formula & space group & theory & remark & result & measured \\
\hline
monoclinic Cu$_{5}$Na$_{8}$O$_{10}$ & Cm & HSE06 hybrid DFT & - & calculated band gap 1.8 eV & - \\
tetragonal Br$_{2}$Cl$_{4}$K$_{2}$V & I4/m & r2SCAN+U+rVV10 & - & quadrupole coupling size (V) 10.2 MHz; highest NQR line (V) 2.11 MHz; field gradient Vzz (Br) 24.1 ×10²¹ V/m²; field gradient's asymmetry (Br) 0.24; quadrupole coupling size (Br) 180 MHz; highest NQR line (Br) 91.0 MHz & - \\
Sc3PuS4 & R-3m & r2SCAN meta-GGA & - & permittivity at 633 nm (ε1) -6.3; permittivity at 633 nm (ε2) 6.2 & - \\
beta-PbO2 & P42/mnm & HSE06 hybrid DFT & - & calculated band gap 0.0 eV & optical gap = 1.7 eV (β) \\
monoclinic C$_{8}$H$_{18}$N$_{8}$O$_{4}$S$_{2}$ & P2$_{1}$/c & r2SCAN+rVV10 & - & field gradient Vzz (S) 21.0 ×10²¹ V/m²; field gradient's asymmetry (S) 0.60; quadrupole coupling size (S) 35.2 MHz; highest NQR line (S) 18.6 MHz & - \\
D024 HfPt$_{3}$ & P6$_{3}$/mmc & r2SCAN meta-GGA & - & unscreened plasma energy of free electrons 2.06 eV; least unscreened plasma energy over polarisations 1.86 eV; lowest plasmon 13.43 eV; sunlight absorbed by an opaque piece 46 %; daylight through a 10 nm film 15 %; width of hyperbolic range 0.00 eV & - \\
cubic BeCd$_{3}$Te$_{4}$ & P$\bar{4}$3m & r2SCAN+rVV10 shifted to the HSE06 gap & - & direct absorption at 589 nm 0.54 per μm; efficiency of an ideal solar cell 0.5 μm thick by direct absorption 19.4 % & - \\
tetragonal CMgSc$_{2}$Ti & P4/mmm & r2SCAN meta-GGA & - & unscreened plasma energy of free electrons 1.86 eV; least unscreened plasma energy over polarisations 1.46 eV; lowest plasmon 13.94 eV; sunlight absorbed by an opaque piece 52 %; daylight through a 10 nm film 28 %; width of hyperbolic range 0.00 eV & - \\
Mg2B24C & P-4n2 & r2SCAN meta-GGA & - & electron effective mass 0.43 electron masses & - \\
triclinic C$_{12}$H$_{11}$F$_{3}$N$_{6}$ & P$\bar{1}$ & r2SCAN+rVV10 & - & electrons per atom (filled shells, F 2p) 5.1; band centre from the valence band top (filled shells, F 2p) -5.67 eV & - \\
Sc2Co3Si & R-3m & r2SCAN meta-GGA & - & states at the Fermi level per eV per atom of its element (Sc 3d) 0.52; states at the Fermi level per eV per atom of its element (Co 3d) 0.48; states at the Fermi level per eV per atom of its element (Si 3p) 0.17 & - \\
HgFeNpO6 & P42nm & r2SCAN+U & - & electron density of states mass 44 m_e; effective density of conduction states at 300 K 7.3e+21 per cm³; distance to the next conduction band of its spin 0.00 eV; hole mass 3.0 m_e; hole density of states mass 4.3 m_e; effective density of valence states at 300 K 2.2e+20 per cm³ & - \\
orthorhombic MgPd$_{2}$ & Pnma & r2SCAN meta-GGA & - & permittivity at 633 nm (ε1) -9.2; permittivity at 633 nm (ε2) 18 & - \\
monoclinic Hf$_{2}$NiPt & P2$_{1}$/m & r2SCAN meta-GGA & - & calculated band gap with spin-orbit coupling 0.00 eV & - \\
tetragonal Cu$_{2}$F$_{6}$Fr & I4$_{1}$/amd & r2SCAN meta-GGA & - & magnetic moment 0.0 μB per atom & - \\
tetragonal Al$_{4}$CuPd$_{5}$ & P4/mmm & r2SCAN meta-GGA & metallic, and in good metals electrons carry most of the heat & bulk over shear modulus 3.51; longitudinal sound speed 5.32 km/s; transverse sound speed 2.42 km/s; mean sound speed 2.73 km/s; Debye temperature 337 K; minimum lattice thermal conductivity 0.97 W/(m K) & - \\